First-principles data

| crystal | system | theory | remark | energy of the heaped or upright form less the flat-lying form [eV] |
|---|---|---|---|---|
| Ir_6 supported on single-layer h-BN | no chemical reaction with the support | DFT-PBEsol | the same calculation in r2SCAN+rVV10 missed its lab check; the flat form isn't level | -2.28 |